{"compound": "the reactant complex of the gas-phase abstraction Sn(CH3)4 + O → Sn(CH2)(CH3)3 + OH", "system": "triplet", "method": "ωB97M-V//ωB97X-D3(BJ)", "remark": "not checked against measurements", "enthalpy minus the summed enthalpies of the isolated reactants, all at 298 K [kJ/mol]": -3.2}
{"compound": "reactant complex of the gas-phase ligand exchange Ni(acac)2 + Al(CH3)3 → Ni(acac)(CH3) + Al(acac)(CH3)2", "system": "triplet; acac: acetylacetonate", "method": "ωB97M-V//ωB97X-D3(BJ)", "remark": "not checked against measurements; a ground state's spin is unsure", "enthalpy minus the summed enthalpies of the isolated reactants, all at 298 K [kJ/mol]": -111.6}
{"compound": "an intermediate of the gas-phase oxidative addition Ir(C2H4)Cp + CH4 → IrH(C2H4)(CH3)Cp", "system": "singlet, with both the old and the new bonds", "method": "r²SCAN-D4//ωB97X-D3(BJ)", "remark": "not checked against measurements", "enthalpy minus the summed enthalpies of the isolated reactants, all at 298 K [kJ/mol]": -29.2}
{"compound": "the product complex of the gas-phase ligand exchange InH(CH3)2 + BH3 → InH2(CH3) + BH2CH3", "system": "singlet", "method": "ωB97M-V//ωB97X-D3(BJ)", "remark": "not checked against measurements", "enthalpy minus the summed enthalpies of the isolated reactants, all at 298 K [kJ/mol]": -140.1}
{"compound": "reactant complex of the gas-phase abstraction Ta((CH3)3CN)(N(CH3)2)3 + OH → Ta((CH3)3CN)(CH3NCH2)(N(CH3)2)2 + H2O", "system": "doublet spin state", "method": "PW6B95-D3(BJ)//ωB97X-D3(BJ)", "remark": "not checked against measurements", "enthalpy minus the summed enthalpies of the isolated reactants, all at 298 K [kJ/mol]": -210.9}
{"compound": "an intermediate of the gas-phase ligand exchange PtH(CH3)(cod) + AlH3 → PtH2(cod) + AlH2(CH3)", "system": "singlet, with both the old and the new bonds; cod: 1,5-cyclooctadiene", "method": "r²SCAN-D4//ωB97X-D3(BJ)", "remark": "not checked against measurements", "enthalpy minus the summed enthalpies of the isolated reactants, all at 298 K [kJ/mol]": -104.2}
{"compound": "reactant complex of the gas-phase oxidative addition Cu(hfac) + HCl → CuH(hfac)Cl", "system": "singlet; hfac: hexafluoroacetylacetonate", "method": "r²SCAN-D4//ωB97X-D3(BJ)", "remark": "not checked against measurements", "enthalpy minus the summed enthalpies of the isolated reactants, all at 298 K [kJ/mol]": -75.2}
{"compound": "reactant complex for gas-phase oxidative addition of H₂S to PtCl₂(CO) to give PtH(SH)Cl₂(CO)", "system": "S = 0", "method": "ωB97M-V//ωB97X-D3(BJ)", "remark": "not checked against measurements", "enthalpy minus the summed enthalpies of the isolated reactants, all at 298 K [kJ/mol]": -147.3}
{"compound": "intermediate of the gas-phase abstraction MoO2Cl2 + GeH3 → MoO2Cl + GeH3Cl", "system": "doublet, old and new bonds simultaneously present", "method": "r²SCAN-D4//ωB97X-D3(BJ)", "remark": "not checked against measurements", "enthalpy minus the summed enthalpies of the isolated reactants, all at 298 K [kJ/mol]": -35.8}
{"compound": "the product complex of the gas-phase ligand exchange Cu(hfac)(cod) + AlH3 → CuH(cod) + AlH2(hfac)", "system": "singlet; cod: 1,5-cyclooctadiene, hfac: hexafluoroacetylacetonate", "method": "ωB97M-V//ωB97X-D3(BJ)", "remark": "not checked against measurements", "enthalpy minus the summed enthalpies of the isolated reactants, all at 298 K [kJ/mol]": -186.7}
{"compound": "reactant complex of the gas-phase abstraction Rh(Me-amd)(CO)2 + O → Rh(CH3NC(CH2)NCH3)(CO)2 + OH", "system": "triplet; Me-amd: N,N'-dimethylacetamidinate", "method": "r²SCAN-D4//ωB97X-D3(BJ)", "remark": "not checked against measurements", "enthalpy minus the summed enthalpies of the isolated reactants, all at 298 K [kJ/mol]": -130.9}
{"compound": "product complex of the gas-phase protolysis Ir(acac)3 + HI → Ir(acac)2I + Hacac", "system": "singlet; Hacac: acetylacetone (enol), acac: acetylacetonate", "method": "r²SCAN-D4//ωB97X-D3(BJ)", "remark": "not checked against measurements", "enthalpy minus the summed enthalpies of the isolated reactants, all at 298 K [kJ/mol]": -46.5}